First-principles data

[GLLB-SC] InAlP2 (P3m1), -0.8% biaxial strain in the (0001) plane: effective mass of electrons = 0.38 m0